compound & symmetry & functional & remark & ΔH$_{f}$ [eV atom⁻¹] & experiment \\
\hline
YScGa$_{4}$N$_{6}$ & #8 & DFT-PBE & - & -0.8 & - \\
elpasolite Cs$_{2}$AgSbCl$_{6}$ & - & PET-OMAD-S (machine-learned potential) & - & -1.3 & - \\
In$_{4}$Ga$_{2}$As$_{3}$Sb$_{3}$ & #5 & DFT (LDA) & - & -0.2 & - \\
ordered SnS$_{1.5}$Te$_{0.5}$ & #166 & DFT (LDA) & - & -0.4 & - \\
LiGaCl$_{4}$ & #12 & DFT-r2SCAN & doubtful: it includes the strain energy of another functional's geometry & -1.5 & - \\
ordered MgGe$_{0.5}$Si$_{0.5}$O$_{3}$ & #146 & MACE-MPA-0 (machine-learned potential) & - & -2.6 & - \\
Pt$_{4}$Bi$_{3}$Sb$_{5}$ & #146 & vdW-DF-cx & doubtful: it includes the strain energy of another functional's geometry & -0.3 & - \\
Ti$_{3}$CN$_{2}$ & #12 & DFT-PBEsol & - & -1.6 & - \\
ordered Ta$_{0.25}$Nb$_{0.75}$AsO$_{5}$ & #6 & SevenNet-0+D3(BJ) (machine-learned potential) & - & -1.9 & - \\
TaNbW2O8 & Cmm2 & DFT-PBE & doubtful: it includes the strain energy of another functional's geometry & -2.2 & - \\
TiAlGa$_{2}$O$_{6}$ & #146 & WC & doubtful: it includes the strain energy of another functional's geometry & -2.4 & - \\
ordered TiPtGe$_{0.5}$Si$_{0.5}$ & #160 & PW91 & doubtful: it includes the strain energy of another functional's geometry & -0.9 & - \\
Ba$_{2}$Zr$_{6}$BCl$_{17}$ & #87 & PET-OMat-S+D3(BJ) (machine-learned potential) & - & -2.2 & - \\
CdS & #194 & DFT-PBE & - & -0.5 & CdS (α (hexagonal), P63mc): formation enthalpy -162 kJ/mol (298 K) \\
ordered Si$_{0.5}$Ge$_{0.5}$O$_{2}$ & #30 & SevenNet-0+D3(BJ) (machine-learned potential) & - & -2.2 & - \\
SnSiGeO$_{6}$ & #1 & DFT-PBE & - & -1.9 & - \\